Computed values

According to transition-state theory on HSE06-D3(BJ)//r²SCAN+rVV10, the etch step (*O)2SiF2 + HCl(g) → (*O)SiClF2 + *OH (HCl breaking the Si-O back bond; once the site has reacted with 1 HF) on amorphous SiO<sub>2</sub> surface with 1.4 free OH/nm² (at the silicon atom that originally has 1.58 and 1.58 Å Si-F bonds and 1.59 and 1.61 Å Si-O bonds, losing the 1.59 Å bond, 1.45 nm² per cell) (remark: r2SCAN+rVV10 missed its lab check on barriers; one patch of a glass that a learned potential made; one site of one small amorphous model; the surface is metastable, as it has a lower form) has a log10 of the reaction rate per free site in s⁻¹ from the gas phase at 1 Torr and 25 °C of -17.0, a log10 of the reaction rate per free site in s⁻¹ from the gas phase at 1 Torr and 250 °C of -9.1, a log10 of the reaction rate per free site in s⁻¹ from the gas phase at 1 Torr and 600 °C of -4.7, a log₁₀ of the surface reaction rate constant k (s⁻¹) from the adsorbed state at 25 °C of -13.0, a log₁₀ of the surface reaction rate constant k (s⁻¹) from the adsorbed state at 250 °C of -2.6 and a log₁₀ of the surface reaction rate constant k (s⁻¹) from the adsorbed state at 600 °C of 2.9.